DFT results

Formula, Space group, Case, Method, Remark, Substitution energy [eV]
famatinite-type Cu3AsSe4, -, "Ru_Cu (site 2 of 2), 1 of 12 replaced", PBEsol, -, 0.9
MAX-phase Mo2GaC, -, "Co_Ga, 1 of 8 replaced", HSE06, doubtful: it includes the strain energy of another functional's geometry, 1.0
Hf2Pt3Se5Te5, Cm, "Cl substituting for Se (site 1 of 5), 1 in 10", rVV10, doubtful: it relaxed to a cell whose proportions differ from the given one's by over 8%, -0.1
Sr2Pt4Ga3As, C222, "Co_Pt (site 1 of 3), 1 of 12 replaced", r2SCAN+rVV10, doubtful: it includes the strain energy of another functional's geometry, 1.7
Sc5Co2As, Fmmm, "Ge_As, 1 of 4 replaced", PBEsol, -, 0.9
2H-AlN, -, "Ir_Al, 1 of 24 replaced", r2SCAN+D3(BJ)-ATM, doubtful: the cell isn't fully relaxed, 7.8
LaNiAuSn2, Cmme, "Bi_Sn (5-fold site), 1 of 12 replaced", WC, doubtful: it includes the strain energy of another functional's geometry, 0.6
A15 Ti3Pd, -, "Ta_Ti, 1 of 24 replaced", r2SCAN, -, 0.1
Ca3Ni2Zn2Sb4, P-3m1, "Al_Zn, 1 of 6 replaced", r2SCAN, -, -0.2
SrNiAl2, Cmcm, "Sn_Al, 1 of 16 replaced", MACE-MPA-0 (machine-learned potential), -, -0.1
In5Ga2Sb7, F222, "Hg_In (site 3 of 3), 1 of 15 replaced", LDA, doubtful: it includes the strain energy of another functional's geometry, 0.1
Co2ZrSi2, I4/mmm, "Zn substituting for Co, 1 in 10", MACE-MPA-0 (machine-learned potential), -, 1.4
LaPd2GeSb, Cmme, "Si_Ge, 1 of 6 replaced", PET-MAD-S 1.6 (machine-learned potential), -, -0.2
Nb4SnC2P, P-6m2, "Al_Sn, 1 of 4 replaced", HSE06, doubtful: it includes the strain energy of another functional's geometry, -0.4
BaCF, C2/m, "B substituting for C, 1 in 8", PET-OMat-S+D3(BJ) (machine-learned potential), -, 2.3
Cd5HgSeTe5, P3m1, "Sb substituting for Hg, 1 in 4", PBEsol, doubtful, 1.5
Pb4Sn2S3Se3, P1, "Ge_Pb (site 4 of 4), 1 of 8 replaced", PET-OMAD-S (machine-learned potential), -, 0.7
CdZnSi2As4, I-4, "Au_Zn, 1 of 8 replaced", r2SCAN, -, 1.4
Sn2GeSi2, C2/m, "Ga_Ge, 1 of 6 replaced", PET-OMAD-S (machine-learned potential), -, 0.2
MnCN2, R-3m, "O_N, 1 of 16 replaced", r2SCAN, -, 0.2
kurgantaite SrCaH2B5O10Cl, -, "Si_B (site 5 of 5), 1 of 10 replaced", vdW-DF-cx, doubtful: it includes the strain energy of another functional's geometry, 3.4
Pb6SnS7, Immm, "As_S (site 4 of 4), 1 of 14 replaced", r2SCAN+SOC, -, 1.2
CoAsTe, P213, "Se_As, 1 of 16 replaced", PBEsol, -, 0.0
La3BiO7, Cmcm, "Lu substituting for La (7-fold site), 1 in 12", r2SCAN+D3(BJ), doubtful: it includes the strain energy of another functional's geometry, -0.1